{"compound": "AlZnV2", "space_group": "P4/mmm", "method": "SevenNet-l3i5 (machine-learned potential)", "atomic volume [A^3/atom]": 14.1}
{"compound": "BaAl2ZrO6", "space_group": "P4/mmm", "method": "SevenNet-0 (machine-learned potential)", "remark": "without LO-TO splitting", "highest-frequency Γ mode without LO–TO splitting [1/cm]": 883}
{"compound": "ZnCdSeTe", "space_group": "R3m", "system": "under uniaxial strain of +1.5% in the [1-100] direction", "method": "Stillinger-Weber (force field)", "lowest zone-centre optic mode frequency (negative when imaginary) [1/cm]": 68.53}
{"compound": "NbFePb2O6", "space_group": "Pmm2", "system": "alternating spin-up and spin-down (010) planes", "method": "DFT (r2SCAN)", "highest spin moment of any atom [μ_B]": 3.977, "experimental value": "PbFe0.5Nb0.5O3 (alloy, rhombohedral perovskite, R3): ordered moment 2.55 μB (polycrystal, for Fe, 4.2 K, neutron diffraction)"}
{"compound": "RuHfSr2O6", "space_group": "C2/m", "system": "-1% equibiaxial strain in (001)", "method": "MACE-MPA-0 (machine-learned potential)", "atomic volume [A^3/atom]": 13.1}
{"compound": "ZrInCN", "space_group": "P4/mmm", "method": "SevenNet-0 (machine-learned potential)", "atomic volume [A^3/atom]": 12.9}
{"compound": "Pt2SnS2Te3Se", "system": "sheet, -1.2% uniaxial strain along the shortest lattice vector", "method": "DFT (r2SCAN)", "unit-cell parameter a [Å]": 6.517, "unit-cell parameter b [Å]": 6.601, "mean NN distance [Å]": 2.525, "vertical height h between the lowest and highest atoms [Å]": 3.236, "shortest S–X distance (X in the first shell) [Å]": 2.393, "longest S bond length in the first coordination shell [Å]": 2.584}
{"compound": "TaLuO4", "space_group": "C2", "method": "DFT (r2SCAN)", "remark": "doubtful: it includes the strain energy of another functional's geometry", "ΔH_f [eV/atom]": -3.45}
{"compound": "SnCs2As2", "space_group": "Ibam", "method": "PBEsol+D3(BJ)", "computed minimum vertical band gap [eV]": 1.047}
{"compound": "PtCoHf2Si4", "space_group": "Pm", "system": "+4.5% equibiaxial strain in (001)", "method": "DFT (LDA)", "atomic volume [A^3/atom]": 15.7}
{"compound": "NbZrHf2Si4", "space_group": "Pmm2", "method": "DFT-PBEsol", "atomic volume [A^3/atom]": 16.9}
{"compound": "Mo3WSeTe7", "space_group": "Pm", "method": "rev-vdW-DF2", "ΔH_f [eV/atom]": -0.23}
{"compound": "CoMo", "space_group": "Pm-3m", "method": "DFT (r2SCAN)", "remark": "not the ground state", "DOS near E_F (about ±0.2 eV) [states/eV per atom]": 0.766, "⟨v_F⟩ [10⁵ m/s]": 5.072, "degree of spin polarisation around E_F [%]": 17.16, "highest spin moment of any atom [μ_B]": 1.819}
{"compound": "BaH2", "space_group": "Fm-3m", "method": "DFT-PBE", "ΔE (vs. P63/mmc phase) [meV per atom]": 6.29}
{"compound": "Al2GaAs3", "space_group": "I-4m2", "method": "DFT-PBEsol", "S-wave velocity of the polycrystalline material [km s⁻¹]": 3.098, "elastic Debye temperature θ_D [K]": 361.3}
{"compound": "LaAlO3", "space_group": "I4/mcm", "system": "+1.5% shear strain between [110] and [001]", "method": "DFT (r2SCAN)", "ΔE vs. the undeformed cell [meV per atom]": 0.808, "shear stress [GPa]": 2.019}
{"compound": "SiGe", "space_group": "P63/mmc", "method": "DFT (LDA)", "DOS near E_F (about ±0.2 eV) [states/eV per atom]": 0.347, "⟨v_F⟩ [10⁵ m/s]": 11.70}
{"compound": "Al4Ga3P2As5", "space_group": "Cm", "system": "-3% biaxial strain in (010), no Poisson relaxation", "method": "HSE06@PBE", "computed VBM–CBM gap [eV]": 1.73}
{"compound": "HfTiCN", "space_group": "R3m", "method": "DFT-PBE", "unit-cell parameter a [Å]": 3.156, "unit-cell parameter c [Å]": 15.41, "density ρ [g/cm3]": 9.458, "mean NN distance [Å]": 2.209, "shortest Ti–X distance (X in the first shell) [Å]": 2.179, "longest Ti bond length in the first coordination shell [Å]": 2.216}
{"compound": "Sc2YLaO6", "space_group": "P4/mmm", "method": "revPBE", "remark": "doubtful: it includes the strain energy of another functional's geometry", "ΔH_f [eV/atom]": -3.14}
{"compound": "NiAs-type MoN", "space_group": "P63/mmc", "system": "under uniaxial strain of -1.5% in the [1-100] direction", "method": "DFT-PBE", "DOS near E_F (about ±0.2 eV) [states/eV per atom]": 0.487, "⟨v_F⟩ [10⁵ m/s]": 6.729, "ΔE vs. the undeformed cell [meV per atom]": 3.397, "uniaxial normal stress (compression negative) [GPa]": -7.342}
{"compound": "La2Zr2O7", "space_group": "Fd-3m", "method": "DFT-PBEsol", "unit-cell parameter a [Å]": 10.74, "density ρ [g/cm3]": 6.139, "mean NN distance [Å]": 2.159, "shortest O–X distance (X in the first shell) [Å]": 2.097, "longest O bond length in the first coordination shell [Å]": 2.325, "experimental value": "a = 10.786 Å (pyrochlore, single crystal, X-ray diffraction), density 6.07 g/cm³ (pyrochlore, single crystal, X-ray density, X-ray diffraction)"}
{"compound": "InCu3", "space_group": "Pm-3m", "system": "lattice parameters set to Cu3Ge values", "method": "DFT-PBE", "bulk modulus K [GPa]": 186}
{"compound": "KO3Br", "space_group": "R3m", "method": "GW (G0W0 from PBE)", "remark": "doubtful: the step to a band edge, which was taken from another method's bands, may not hold here", "computed minimum vertical band gap [eV]": 6.122}
{"compound": "HgZnCd2Mg2Te6", "space_group": "C2", "system": "+1% biaxial strain in (100), no Poisson relaxation", "method": "DFT (r2SCAN)", "mean NN distance [Å]": 2.769, "shortest Cd–X distance (X in the first shell) [Å]": 2.844, "longest Cd bond length in the first coordination shell [Å]": 2.856}
{"compound": "Zr2SnCaO6", "space_group": "P4/mmm", "method": "DFT-PBE", "atomic volume [A^3/atom]": 14.3}
{"compound": "CdHgTe2", "space_group": "P-4m2", "system": "+1% uniaxial strain along [100]", "method": "DFT-PBEsol", "unit-cell parameter c [Å]": 6.439, "density ρ [g/cm3]": 6.832, "mean NN distance [Å]": 2.817, "shortest Hg–X distance (X in the first shell) [Å]": 2.823, "longest Hg bond length in the first coordination shell [Å]": 2.826, "mean lateral strain ε_lat [%]": -0.360}
{"compound": "MoW3O12", "space_group": "Amm2", "system": "under uniaxial strain of -2% in the [100] direction", "method": "HSE06@PBE", "computed minimum vertical band gap [eV]": 1.990}
{"compound": "ZrSnP2I2", "space_group": "Pm", "method": "LDA (VWN)", "computed VBM–CBM gap [eV]": 0.00}
{"compound": "TiAl2BaO6", "space_group": "P4/mmm", "method": "MACE-MPA-0 (machine-learned potential)", "remark": "without LO-TO splitting", "highest-frequency Γ mode without LO–TO splitting [1/cm]": 895}
{"compound": "Zn2AuPd4Zr", "space_group": "R-3m", "method": "DFT-PBE", "atomic volume [A^3/atom]": 16.2}
{"compound": "SnAl", "space_group": "P-6m2", "system": "under uniaxial strain of -4.5% in the [0001] direction", "method": "WC", "remark": "doubtful", "⟨v_F⟩ [10⁵ m/s]": 11.77}